Formula	Space group	Functional	Plasma frequency [eV]	RMS Fermi speed [×10⁶ m/s]	Fermi-level density of states g(E_F) summed over spin [per eV per atom]	Electron–phonon coupling constant λ	Transport e-ph coupling strength (λ_tr)	λ_tr-weighted median phonon energy [meV]
HfRuSb	F-43m	PBEsol with spin–orbit coupling	4.0	0.33	1.13	0.62	0.65	16